compound, system, functional, remark, overall barrier including desorption (largest rise from any state to a later one) [eV]
"mono-H-terminated Ge(111), one H per top-layer Ge", "etch step (*Ge)SiH3 + H(g) → *Ge• + SiH4(g) (H• breaking the last Si-Ge back bond, from the Si side), 1.25 nm² supercell", RPBE//r2SCAN+rVV10, r2SCAN+rVV10 missed its lab check on barriers; no saddle was found; semilocal DFT tends to lower or remove radicals' barriers, 0.00